Compound; Symmetry; Method; Remark; Result
cubic ZnAu2Sn; Fm-3m, cubic; PET-OMat-S (machine-learned potential); doubtful: the cell is unstable against strain in DFT; "second-order elastic constant C11 64.93 GPa; second-order elastic constant C12 76.93 GPa; second-order elastic constant C44 -29.14 GPa"
cubic RbLiO; F-43m, cubic; DFT-PBEsol; doubtful: the cell is unstable against strain in DFT; "second-order elastic constant C11 72.33 GPa; second-order elastic constant C12 19.78 GPa; second-order elastic constant C44 -301.4 GPa"
rhombohedral MnAgF6; R-3, rhombohedral; DFT-PBEsol; doubtful: the cell is unstable against strain in DFT; "second-order elastic constant C11 1.24 GPa; second-order elastic constant C12 48.28 GPa; second-order elastic constant C13 23.16 GPa; second-order elastic constant C33 59.49 GPa; second-order elastic constant C44 -76.99 GPa"
tetragonal Mg2LaZn4; I4/mmm, tetragonal; PET-OMAD-S (machine-learned potential); -; "second-order elastic constant C11 106.2 GPa; second-order elastic constant C12 40.36 GPa; second-order elastic constant C13 29.42 GPa; second-order elastic constant C33 84.06 GPa; second-order elastic constant C44 -170.0 GPa"
tetragonal Zn3SnTe4; I-42m, tetragonal; PET-OMat-S (machine-learned potential); doubtful: the cell is unstable against strain in DFT; "second-order elastic constant C11 47.90 GPa; second-order elastic constant C12 32.45 GPa; second-order elastic constant C13 30.99 GPa; second-order elastic constant C33 46.41 GPa; second-order elastic constant C44 -5.97 GPa"
Pt3Zn2Sb; P-3m1; SevenNet-l3i5 (machine-learned potential); -; "second-order elastic constant C11 193.1 GPa; second-order elastic constant C12 144.0 GPa; second-order elastic constant C13 117.3 GPa; second-order elastic constant C33 120.8 GPa; second-order elastic constant C44 8.14 GPa"
Rb2ScGaBr6; R-3; DFT-PBEsol; doubtful: the cell is unstable against strain in DFT; "second-order elastic constant C11 23.03 GPa; second-order elastic constant C12 23.42 GPa; second-order elastic constant C13 13.56 GPa; second-order elastic constant C33 20.24 GPa; second-order elastic constant C44 -14.88 GPa"
trigonal WCdInF6; P312, trigonal; vdW-DF-cx; -; "second-order elastic constant C11 10.13 GPa; second-order elastic constant C12 34.40 GPa; second-order elastic constant C13 4.16 GPa; second-order elastic constant C33 15.63 GPa; second-order elastic constant C44 1.33 GPa"
tetragonal SrLaS2F; P4/nmm, tetragonal; DFT-PBEsol; doubtful: the cell is unstable against strain in DFT; "second-order elastic constant C11 110.3 GPa; second-order elastic constant C12 39.38 GPa; second-order elastic constant C13 38.93 GPa; second-order elastic constant C33 83.38 GPa; second-order elastic constant C44 -15.54 GPa"
tetragonal ScNi2Ga2; I4/mmm, tetragonal; DFT-PBEsol; doubtful: the cell is unstable against strain in DFT; "second-order elastic constant C11 111.1 GPa; second-order elastic constant C12 137.0 GPa; second-order elastic constant C13 114.7 GPa; second-order elastic constant C33 186.6 GPa; second-order elastic constant C44 57.04 GPa"
cubic VRuAgZn; F-43m, cubic; DFT-PBEsol; doubtful: the cell is unstable against strain in DFT; "second-order elastic constant C11 160.9 GPa; second-order elastic constant C12 195.8 GPa; second-order elastic constant C44 46.58 GPa"
tetragonal Au3BiS4; I-42m, tetragonal; PET-OMAD-S (machine-learned potential); -; "second-order elastic constant C11 70.64 GPa; second-order elastic constant C12 86.56 GPa; second-order elastic constant C13 74.80 GPa; second-order elastic constant C33 77.38 GPa; second-order elastic constant C44 4.27 GPa"
tetragonal ordered In0.5Al0.5Ge; P4/mmm, tetragonal; DFT-PBEsol; doubtful: the cell is unstable against strain in DFT; "second-order elastic constant C11 35.68 GPa; second-order elastic constant C12 67.31 GPa; second-order elastic constant C13 50.47 GPa; second-order elastic constant C33 62.24 GPa; second-order elastic constant C44 17.53 GPa"
rhombohedral Sn7SSe5Te; R3m, rhombohedral; PET-OMat-S (machine-learned potential); -; "second-order elastic constant C11 66.29 GPa; second-order elastic constant C12 23.44 GPa; second-order elastic constant C13 25.68 GPa; second-order elastic constant C33 29.83 GPa; second-order elastic constant C44 -11.90 GPa"
tetragonal W2RhAl; I4/mmm, tetragonal; DFT-PBEsol; doubtful: the cell is unstable against strain in DFT; "second-order elastic constant C11 287.5 GPa; second-order elastic constant C12 352.4 GPa; second-order elastic constant C13 159.4 GPa; second-order elastic constant C33 399.5 GPa; second-order elastic constant C44 123.8 GPa"
cubic KCs2P; Fm-3m, cubic; PET-OMat-S+D3(BJ) (machine-learned potential); -; "second-order elastic constant C11 11.89 GPa; second-order elastic constant C12 14.33 GPa; second-order elastic constant C44 12.18 GPa"
cubic ordered Ba0.5Sr0.5Si2; F-43m, cubic; MACE-MPA-0 (machine-learned potential); -; "second-order elastic constant C11 37.92 GPa; second-order elastic constant C12 11.52 GPa; second-order elastic constant C44 -5.39 GPa"
tetragonal Ba2SrRuS6; I4/m, tetragonal; SevenNet-l3i5 (machine-learned potential); doubtful: the cell is unstable against strain in DFT; "second-order elastic constant C11 70.45 GPa; second-order elastic constant C12 74.12 GPa; second-order elastic constant C13 23.53 GPa; second-order elastic constant C33 92.03 GPa; second-order elastic constant C44 13.23 GPa"
rhombohedral ScLiO2; R-3m, rhombohedral; SevenNet-0 (machine-learned potential); -; "second-order elastic constant C11 211.3 GPa; second-order elastic constant C12 72.49 GPa; second-order elastic constant C13 45.28 GPa; second-order elastic constant C33 265.9 GPa; second-order elastic constant C44 -6.67 GPa; highest phonon frequency at q = 0 for the cell used in the calculation 780.7 cm^-1"
rhombohedral ordered Rb0.8Li0.2H; R-3m, rhombohedral; DFT-PBEsol; doubtful: the cell is unstable against strain in DFT; "second-order elastic constant C11 9.66 GPa; second-order elastic constant C12 22.53 GPa; second-order elastic constant C13 8.01 GPa; second-order elastic constant C33 29.03 GPa; second-order elastic constant C44 12.19 GPa"
AuPdSn; F-43m; DFT-PBEsol; doubtful: the cell is unstable against strain in DFT; "second-order elastic constant C11 104.5 GPa; second-order elastic constant C12 122.4 GPa; second-order elastic constant C44 -16.21 GPa"
cubic Li2AuI; Fm-3m, cubic; DFT-PBEsol; -; "second-order elastic constant C11 75.41 GPa; second-order elastic constant C12 6.27 GPa; second-order elastic constant C44 -0.72 GPa"
rhombohedral CaMnF6; R-3m, rhombohedral; DFT-PBEsol; doubtful: the cell is unstable against strain in DFT; "second-order elastic constant C11 33.61 GPa; second-order elastic constant C12 95.80 GPa; second-order elastic constant C13 54.92 GPa; second-order elastic constant C33 153.0 GPa; second-order elastic constant C44 17.94 GPa"
tetragonal Tl2ZnF4; I4/mmm, tetragonal; PET-MAD-S 1.6 (machine-learned potential); -; "second-order elastic constant C11 75.72 GPa; second-order elastic constant C12 30.81 GPa; second-order elastic constant C13 28.99 GPa; second-order elastic constant C33 62.58 GPa; second-order elastic constant C44 -0.57 GPa"
Ta3Ni; P4/mmm; DFT-HSE06; doubtful: the cell is unstable against strain in DFT; "second-order elastic constant C11 225.4 GPa; second-order elastic constant C12 242.7 GPa; second-order elastic constant C13 163.3 GPa; second-order elastic constant C33 320.9 GPa; second-order elastic constant C44 61.15 GPa"
hexagonal Fr3OBr; P63/mmc, hexagonal; PET-MAD-S 1.6+D3(BJ) (machine-learned potential); -; "second-order elastic constant C11 19.98 GPa; second-order elastic constant C12 7.49 GPa; second-order elastic constant C13 0.44 GPa; second-order elastic constant C33 31.03 GPa; second-order elastic constant C44 0.02 GPa; highest phonon frequency at q = 0 for the cell used in the calculation 332.1 cm^-1"
AgScMnCl6; P312; MACE-MPA-0 (machine-learned potential); -; "second-order elastic constant C11 61.20 GPa; second-order elastic constant C12 49.86 GPa; second-order elastic constant C13 17.89 GPa; second-order elastic constant C33 35.59 GPa; second-order elastic constant C44 1.92 GPa"
CaSiAs2; I-42d; DFT-PBEsol; doubtful: the cell is unstable against strain in DFT; "second-order elastic constant C11 123.9 GPa; second-order elastic constant C12 49.69 GPa; second-order elastic constant C13 35.28 GPa; second-order elastic constant C33 41.08 GPa; second-order elastic constant C44 15.73 GPa"
tetragonal SrLiO2; P4/mmm, tetragonal; MACE-MPA-0 (machine-learned potential); doubtful: the cell is unstable against strain in DFT; "second-order elastic constant C11 139.3 GPa; second-order elastic constant C12 52.34 GPa; second-order elastic constant C13 39.27 GPa; second-order elastic constant C33 160.4 GPa; second-order elastic constant C44 29.17 GPa"
Pb3HgSTe3; R3m; DFT-PBEsol; doubtful: the cell is unstable against strain in DFT; "second-order elastic constant C11 62.97 GPa; second-order elastic constant C12 51.66 GPa; second-order elastic constant C13 41.28 GPa; second-order elastic constant C33 65.69 GPa; second-order elastic constant C44 -11.46 GPa"
cubic CuAlGe; F-43m, cubic; PET-OMAD-S (machine-learned potential); -; "second-order elastic constant C11 84.78 GPa; second-order elastic constant C12 99.48 GPa; second-order elastic constant C44 -8.12 GPa"
Cd2NF; I41/amd; DFT-PBEsol; doubtful: the cell is unstable against strain in DFT; "second-order elastic constant C11 34.44 GPa; second-order elastic constant C12 265.3 GPa; second-order elastic constant C13 72.09 GPa; second-order elastic constant C33 65.11 GPa; second-order elastic constant C44 27.70 GPa"